DFT results

| formula | space group | system | functional | remark | work function change relative to the clean surface [eV] |
|---|---|---|---|---|---|
| copper | Fm-3m, #225 | In impurity on the (111) surface, surface: vicinal (332) (unreconstructed), step: B (close-packed, triangular microfacet), terrace width: 11.7 Å, line density: 1 In/7.6 Å of step, site: substitutional In_Cu in the step edge | DFT (PBEsol) | converged only to about 0.04 eV | 0.01 |
| Mo | Im-3m | adsorbed atomic F on the (110) surface, unreconstructed, with the step along [1-11], on the vicinal (5 4 -1) surface with terraces 11.5 Å wide, one F per 8.1 Å of step, with F at the step, bonded to 2 Mo of the step's edge | DFT (PBEsol) | converged only to about 0.04 eV | 0.19 |